triclinic Fe2Co5PtNi4 (P-1, no. 2)
functional: PBEsol+DMFT
maximum long-time d-shell magnetic moment in the paramagnetic phase: 2.381 μ_B
largest equal-time local magnetic moment of any d shell: 2.677 μ_B